| crystal | case | method | remark | quadrupole coupling eQVzz/h of ⁷⁵As [MHz] | net spin on the atom (in its Voronoi cell) [electrons] |
|---|---|---|---|---|---|
| ZB GaAs | complex formed by a Ga-site vacancy and Si replacing As, charge -1, spin 1/2, about Cs symmetry, nucleus: As with 4 Ga at 2.45 to 2.47 Å, 4.0 Å from the atom with the most spin | PBEsol on HSE06 geometries | this charge is never the stable one; not a gapped ground state in this method | 6.61 | 0.025 |